DFT results

We ran RPBE on PbTiO2S in P4/mmm and found that its average volume per atom is 16.2 Å3/atom.